1. H-Si(100) (2×1, singly terminated dimer atoms) relative to a-SiO2 at a surface OH coverage of 4.1 nm⁻², initial uptake of Ge2H6 with no inhibitor, precursor supplied at 10 Pa: transition-state theory on HSE06-D3(BJ)//r2SCAN+rVV10 (no better than guessing on published processes) (remark: r2SCAN+rVV10 missed its lab check on sticking probabilities; first steps on ideal surfaces, not a film's selectivity; one patch of a glass that a learned potential made; the slab has a lower form; this approach missed its lab check on selectivity) log10 of the uptake rate on hydrogen-terminated silicon relative to SiO2 at 400 °C -2.7, log10 of the uptake rate on hydrogen-terminated silicon relative to SiO2 at 500 °C -2.2, log10 of the uptake rate on hydrogen-terminated silicon relative to SiO2 at 600 °C -2.0